Simulation summary

Crystal  Space group  Method  Remark  Highest phonon wavenumber at q = 0 (without LO–TO splitting) [cm⁻¹]
Cu<sub>4</sub>Zn<sub>2</sub>SiGeSe<sub>4</sub>Te<sub>4</sub>  #38  MACE-MPA-0 (machine-learned potential)  without LO-TO splitting  337